Calculated properties

Ag2 Al5 Ni1 [R3m], (11-20) surface, d_slab = 5.7 Å by DFT-r2SCAN (remark: doubtful: it includes the strain energy of another functional's geometry) → γ_surf 1.0 J m⁻²
ordered In0.5Al0.5S [Ima2], (010) surface, d_slab = 13.5 Å by DFT-PBEsol → γ_surf 0.4 J m⁻²
Al2 Ge1 O5 [Cmcm], (001) surface, d_slab = 9.4 Å by MACE-MPA-0 (machine-learned potential) → γ_surf 1.4 J m⁻²
Ni8 P1 [I4/mmm], (110) surface, d_slab = 10.3 Å by PET-OMat-S (machine-learned potential) → γ_surf 2.4 J m⁻²
C2 Cr4 P1 Zn1 [P-6m2], (11-20) surface, d_slab = 5.7 Å by DFT-r2SCAN (remark: doubtful: it includes the strain energy of another functional's geometry) → γ_surf 1.8 J m⁻²
Sr2Ag [C2/m], (001) surface, 15.0 Å film by PET-OMAD-S (machine-learned potential) → γ_surf 0.3 J m⁻²
Cu1 Nb1 O3 [P-1], (010) surface, d_slab = 4.5 Å by DFT-r2SCAN → γ_surf 0.7 J m⁻²
Ge3 Rh5 [Pbam], (100) surface, d_slab = 8.1 Å by DFT-PBEsol → γ_surf 1.8 J m⁻²
F6 K1 Rh1 [R-3], (11-20) surface, d_slab = 3.7 Å by HSE12s (remark: doubtful: it includes the strain energy of another functional's geometry) → γ_surf 0.1 J m⁻²
Ag1 Au1 Br4 Cl2 Cs2 [I4/mmm], (100) surface, d_slab = 3.8 Å by DFT-HSE06 → γ_surf 0.1 J m⁻²
Ta4Ru [I4/m], (100) surface, 10.8 Å film by HSE12s (remark: doubtful: it includes the strain energy of another functional's geometry) → γ_surf 3.0 J m⁻²
Ho2 O2 Sb1 [I4/mmm], (100) surface, d_slab = 3.8 Å by MACE-MPA-0 (machine-learned potential) → γ_surf 0.8 J m⁻²